compound; symmetry; case; functional; on-site IFC along the stiffest principal axis (rest of the lattice fixed) [eV/Å²]; on-site IFC (intermediate axis, other atoms fixed) [eV/Å²]; smallest eigenvalue of the on-site force-constant matrix with all other atoms held fixed [eV/Å²]
4H-SiC; P6₃mc, hexagonal; (B_Si–Oᵢ) defect complex, 4H polytype, charge 0, C1 but nearly Cs symmetry, atom: the defect's O, with 1 B and 1 C as neighbours; r2SCAN meta-GGA; 50.1; 15.5; 2.61